Calculated properties

We ran r²SCAN on HSE06 geometries on a Sc_Hf center in ordered Hf0.5Zr0.5O2 (Pc) (polar orthorhombic phase, Hf and Zr in alternate (001) planes, charge 0, spin 1/2, about C1 symmetry, nucleus: Zr with 7 O at 2.02 to 2.27 Å, 2.27 Å from the atom with the most spin) (remark: a lower, rearranged state exists; the isotropic part lacks core polarization; in a test radical the isotropic part was over 25% off the all-electron value) and found that its anisotropic component (A∥ − A_iso)/2 of the ⁹¹Zr hyperfine tensor is 0.32 MHz.
We ran hybrid DFT (HSE06) on Nb on Zr's site next to interstitial F in monoclinic ZrO2 (P21/c) (charge -1, spin 1/2, about C1 symmetry, nucleus: Zr with 7 O at 2.05 to 2.30 Å, 3.38 Å from the atom with the most spin) (remark: hardly checked against measurements for such a metal; the isotropic part lacks core polarization) and found that its anisotropic component (A∥ − A_iso)/2 of the ⁹¹Zr hyperfine tensor is 0.40 MHz.
When the v_O–Al_Si complex in zirconium silicate (I41/amd) (charge +2, spin 1/2, about C1 symmetry, nucleus: Zr with 8 O at 2.13 to 2.32 Å, 4.73 Å from the atom with the most spin) is calculated with hybrid DFT (HSE06) (remark: the isotropic part lacks core polarization), the anisotropic component (A∥ − A_iso)/2 of the ⁹¹Zr hyperfine tensor is -0.37 MHz.